DFT (r2SCAN) predicts that B2 CoAl [Pm-3m] (+1.6% biaxial strain in the (001) plane) has a cell volume per atom of 11 A^3/atom.
DFT-PBEsol gives the magnesium zinc oxide MgZnO2 [P-6m2, no. 187] (-1% uniaxial strain along [1-100]) a longitudinal wave speed cL in a polycrystal of 6.866 km s⁻¹, a polycrystalline shear wave velocity of 3.373 km s⁻¹ and a Debye temperature from elastic constants of 504.8 K.